{"formula": "RbLaTl2Br6 (rubidium lanthanum thallium bromide)", "sg": "R3", "case": "barium dopant on a rubidium site, on 1 of 4 sublattice sites", "xc": "DFT-PBEsol", "M_tot per cell [μB]": 1, "maximum local spin moment [μB]": 0.139}